Simulation summary

compound  space group  system  method  result
Ir₃MgSi₇(101̄1) slab  R3̄c  outermost layer IrSi, subsurface Mg and, on the other side, outermost layer Si, subsurface Si, IrSi and Si  r²SCAN  average surface energy 1.65 J m⁻²; isotropic part of the mean tensile surface stress 1.3 N/m
sillenite-type TiBi₁₂O₂₀(100) slab  -  outermost layer 2 O, subsurface Bi₂O₂, from the bulk band edges  HSE  CBM depth below vacuum 2.84 eV